Computed values

* (010) orthorhombic ordered Cd0.2Zn0.8S0.6Te0.4 surface [Imm2, orthorhombic], thickness t = 8.1 Å: optPBE-vdW (remark: doubtful: it includes the strain energy of another functional's geometry) surface formation energy 0.40 J m⁻²
* CoNi2Te2 [Ibam], (010) surface, 20.7 Å film: MACE-MPA-0 (machine-learned potential) surface formation energy 0.16 J m⁻²
* (100) tetragonal ordered In0.25Ga0.75 surface [I4/mmm, tetragonal], thickness t = 4.1 Å: r2SCAN meta-GGA surface formation energy 0.55 J m⁻²
* Ba2HfS2Se2 [I4/mmm], (100) surface, 4.9 Å film: HSE06 hybrid DFT surface formation energy 0.40 J m⁻²
* (10-11) rhombohedral Au3 Pt2 surface [R-3m, rhombohedral], thickness t = 9.8 Å: r2SCAN meta-GGA surface formation energy 1.36 J m⁻²
* (11-20) trigonal Rb2 S4 Sc1 Y1 surface [P-3m1, trigonal], thickness t = 9.8 Å: PET-OMat-S (machine-learned potential) surface formation energy 0.48 J m⁻²
* (100) orthorhombic Pb3 S2 Se1 surface [Immm, orthorhombic], thickness t = 6.3 Å: r2SCAN meta-GGA surface formation energy 0.64 J m⁻²
* Ba3Mg2 [P4/mmm], (101) surface, 12.6 Å film: HSE03 (remark: doubtful: it includes the strain energy of another functional's geometry) surface formation energy 0.45 J m⁻²
* ZnAlSbTe [R3m], (11-20) surface, 8.7 Å film: HSE06 hybrid DFT surface formation energy 0.44 J m⁻²
* MgZn3Te4 [P3m1], (11-20) surface, 8.7 Å film: DFT-LDA (remark: doubtful: it includes the strain energy of another functional's geometry) surface formation energy 0.38 J m⁻²
* Y3Zn2Al3 [Cmcm], (010) surface, 10.5 Å film: r2SCAN meta-GGA surface formation energy 1.02 J m⁻²
* (110) tetragonal Mn1 V4 W3 surface [P4/mmm, tetragonal], thickness t = 8.5 Å: r²SCAN+rVV10 surface formation energy 3.45 J m⁻²
* (100) monoclinic Mo8 Ti1 surface [C2/m, monoclinic], thickness t = 12.0 Å: DFT-LDA (remark: doubtful: it includes the strain energy of another functional's geometry) surface formation energy 3.57 J m⁻²
* (11-20) hexagonal N1 Sc2 surface [P63mc, hexagonal], thickness t = 9.6 Å: HISS (remark: doubtful: it includes the strain energy of another functional's geometry) surface formation energy 1.73 J m⁻²
* (010) orthorhombic Bi1 Hf1 Ti1 surface [Pnma, orthorhombic], thickness t = 7.6 Å: DFT (PBEsol) surface formation energy 1.65 J m⁻²
* (100) tetragonal Cd1 Cs1 Li1 Te2 surface [I-4m2, tetragonal], thickness t = 9.2 Å: r²SCAN+SOC (remark: doubtful: it includes the strain energy of another functional's geometry) surface formation energy 0.34 J m⁻²
* (001) orthorhombic Mg1 Pt1 Sc1 surface [Pnma, orthorhombic], thickness t = 16.5 Å: PET-MAD-S 1.6 (machine-learned potential) surface formation energy 1.30 J m⁻²
* (100) monoclinic Bi1 Sc6 Se3 surface [P21/m, monoclinic], thickness t = 10.0 Å: HSE12s (remark: doubtful: it includes the strain energy of another functional's geometry) surface formation energy 0.91 J m⁻²
* Mn [P63/mmc], (0001) surface, 15.9 Å film: DFT (PBEsol) surface formation energy 3.04 J m⁻²
* (010) orthorhombic Ag3 Au1 S2 surface [Ibam, orthorhombic], thickness t = 6.3 Å: r²SCAN+D3(BJ)-ATM surface formation energy 0.43 J m⁻²
* (110) orthorhombic Ag1 Hf1 In1 S3 surface [Cmcm, orthorhombic], thickness t = 3.5 Å: MACE-MPA-0 (machine-learned potential) surface formation energy 0.62 J m⁻²
* Au4In [I4/m], (100) surface, 6.6 Å film: TM (remark: doubtful: it includes the strain energy of another functional's geometry) surface formation energy 1.29 J m⁻²
* (10-11) rhombohedral Sr4 Te3 surface [R-3m, rhombohedral], thickness t = 11.9 Å: HSE06 hybrid DFT (remark: doubtful: it includes the strain energy of another functional's geometry) surface formation energy 0.73 J m⁻²
* (11-20) rhombohedral hafnium indium carbide surface [R3m, rhombohedral], thickness t = 9.8 Å: r2SCAN meta-GGA surface formation energy 2.28 J m⁻²